Ti3WCu2 in P4/mmm; OFR2; mean atomic volume 14.7 Å3/atom
NaAg2PCl6 in R3; rev-vdW-DF2; reciprocal of the direction-averaged inverse hole effective mass 1.152 mₑ
C4O2Se4 in P21/c, +1.5% biaxial strain in the (010) plane; r2SCAN+D3(BJ); mean atomic volume 19.4 Å3/atom
Co5Ni2Si2Ge2 in P3m1; DFT (LDA); magnetic moment per atom 0.08 Bohr magnetons per atom
Mo3AsP2 in R32, R32 order with 42% unlike pairs; DFT-PBEsol; formation energy -0.60 eV atom⁻¹
ordered CaMgSi0.5Ge0.5 in Pmn21; DFT-HSE06; density 2.756 g/cm3; average nearest-neighbor distance ⟨d_NN⟩ 2.864 Å
CoPtNiSi3 in Pmm2, -2.4% uniaxial strain along [100]; MVS; N(E) within ~0.2 eV of E_F 0.528 states/eV per atom
La3Mn2N3P2 in I4/mmm; DFT-PBEsol; formation energy -1.28 eV atom⁻¹
MgMo5Se8 in F-43m; PET-OMat-S (machine-learned potential); bulk modulus B_0 101 GPa
Ag2BiPO6 in C2/m; DFT-HSE06; calculated band gap E_g 1.67 eV
BaMn2F6 in P-31m; MACE-MPA-0 (machine-learned potential) (remark: without LO-TO splitting); highest-frequency Γ mode without LO–TO splitting 383 cm-1
Pd6AlBi in Amm2; PET-OMat-S (machine-learned potential); mean atomic volume 16.3 Å3/atom
rock-salt NbC in Fm-3m, +1.12% shear strain between [110] and [001]; DFT-r2SCAN (remark: doubtful: the differences between the cells may be largely numerical noise or rounding); N(E) within ~0.2 eV of E_F 0.353 states/eV per atom; average Fermi velocity 8.396 10⁵ m/s
BiSb3S2Se2Te2 in Pm, -3.6% uniaxial strain along [100]; HSE06+D3; lattice parameter along the a axis 6.805 Å; cell length b 4.104 Å; unit-cell parameter c 10.52 Å; density 6.118 g/cm3; average nearest-neighbor distance ⟨d_NN⟩ 2.763 Å; d_min(Se–first shell) 2.940 Å
rhombohedral MoS2, +1.5% shear strain between [1-100] and [0001]; HSE06+D3; calculated band gap E_g 1.58 eV
Fe5PtZnNi3 in P4mm; N12; N(E) within ~0.2 eV of E_F 0.679 states/eV per atom; spin polarisation in the vicinity of the Fermi level -43.63 %; highest spin magnetic moment among all atomic sites 2.608 μ_B